Formula  Symmetry  Case  Method  Result
(11-20)-oriented InCdTiCl6 surface  P312, no. 149  13.2 Å thick layer  DFT (PBEsol)  surface energy γ 0.15 J m-2
TaNb3Ir2Al6  P3m1, no. 156  -  r2SCAN meta-GGA  volume 15.4 A^3/atom
LaYMn4Si4  P4/mmm  neutral Si-on-Mn antisite, 30-atom cell  SCAN+rVV10  mean density of states in a window of roughly ±0.4 eV centred on EF 0.518 states/eV per atom; spin polarization near the Fermi level -28.18 %; net magnetic moment of the simulation cell (spin only) 25.1 μ_B; maximum atom-resolved spin moment 3.110 μ_B
GdSeO3Cl  Pnma, no. 62  substitutional F on the O site (2-fold site), 1 out of 12  SevenNet-0 (machine-learned potential)  ΔE_sub -0.50 eV
Ni2CuAl  R-3m, no. 166  -  DFT-LDA  mean density of states in a window of roughly ±0.4 eV centred on EF 1.073 states/eV per atom; maximum atom-resolved spin moment 0.015 μ_B
Ir2Al8Ge  C2/m, no. 12  substitutional Sn on the Al site (15-fold site), 4.17% Sn-doped  DFT (PBEsol)  mean density of states in a window of roughly ±0.4 eV centred on EF 0.232 states/eV per atom
BaSi2  P6/mmm  Cu substituting for Si, 1 in 24  DFT (PBEsol)  mean density of states in a window of roughly ±0.4 eV centred on EF 0.472 states/eV per atom
(11-20)-oriented KLi2LuSb2 surface  P-3m1, no. 164  4.6 Å thick layer  HSEsol  calculated electronic band gap 1.50 eV